Simulation summary

DFT-r2SCAN run on hexagonal NbB2, Y replacing Nb (Y_Nb), 1/8 substitution finished: lattice parameter a = 3.118 Å, unit-cell parameter c = 3.387 Å, average nearest-neighbor distance at the 12-coordinate dopant site = 2.511 Å, change in cell volume per atom = 2.950 %